Task: estimate the RPBE//rev-vdW-DF2 result for the surface reaction H2O(ads) + I(ads) → HI(ads) + OH(ads) on Mo(321) (remark: not checked against measurements).
Answer: reaction energy with each species adsorbed separately 0.79 eV

Task: estimate the RPBE//rev-vdW-DF2 result for the dissociation of adsorbed CH3CCHC(CH3)O into adsorbed CH3CCHCCH3 and O on the Al/Rh-terminated RhAl(110) surface.
Answer: forward barrier E_a,fwd, referenced to the adsorbed reactant 0.69 eV

Task: estimate the rev-vdW-DF2 result for the reaction SiBr2I2* → SiBrI2* + Br* on Si-terminated hexagonal MoSi2(10-11) (remark: the surface itself rearranges).
Answer: Si–Br distance in the transition state, breaking bond 2.58 Å, imaginary frequency of the transition state (magnitude, rigid slab) 15 cm-1, q_Bader(ads) at the TS -0.38 e and zero-point vibrational energy correction to the forward reaction barrier -0.03 eV

Q: What does optB88-vdW//rev-vdW-DF2 give for CHNH* → HCN* + H* on W(110) (remark: not checked against measurements)?
A: The reaction energy with each species adsorbed separately is -0.76 eV.

Task: estimate the ωB97M-V/SMD//B3LYP-D4 with no outer waters result for aqueous-phase [Mn(C2H3O2)(H2O)4]+ (distorted octahedral, sextet, ligand bound by 2 carboxyl O; ligand, in any protonation state: acetate).
Answer: IAO net charge q(Mn) 1.46 e, intrinsic atomic orbital charge on the acetate ligand -0.80 e, average intrinsic atomic orbital (IAO) charge per coordinated water molecule 0.09 e, IAO charge on the most positive H 0.437 e and atomic spin population of manganese 4.81

Task: estimate the RPBE-D3//r²SCAN+rVV10 result for adsorbed C2F4 on alpha-cristobalite SiO2(101), 4.9 single SiOH/nm² (coverage 0.61 per nm², intact) (remark: the same calculation in r2SCAN+rVV10 missed its lab check; at best metastable, as a reacted form is lower in r2SCAN+rVV10).
Answer: binding energy to the surface (negative if bound) -0.19 eV

Task: estimate the r²SCAN+rVV10 result for AlMe2Cl adsorbed on fluorinated wurtzite ZnO(0001), with 5.6 bridging F per nm² (coverage 0.92 per nm², intact) (remark: not checked against measurements; the slab has an unscreened polarization field; at best metastable, as a reacted form is lower in r2SCAN+rVV10; a bond of the surface opens).
Answer: E_ads (vs. ½ [AlMe2Cl]2) -1.84 eV

Task: estimate the rev-vdW-DF2 result for 1L SnS2 on 1L HfS2 in parallel orientation with AbC BcA registry (sites lettered from the bottom, anions in capitals, strained to a common lattice) (remark: not checked against measurements; sensitive to the choice of valence shells).
Answer: stacking energy relative to AbC AbC 16.15 meV per unit cell and interlayer separation measured between the facing planes of atoms 3.053 Å